{"compound": "parallel bilayer of BN midway between Ab Bc and Ab Ca stacking", "system": "strain: +1% biaxial, stacking order: bottom → top, anions: uppercase", "method": "rev-vdW-DF2", "remark": "not checked against measurements; sensitive to the choice of valence shells", "energy relative to Ab Bc stacking [meV per unit cell]": 4.36, "interlayer spacing between the facing atomic planes [Å]": 3.325}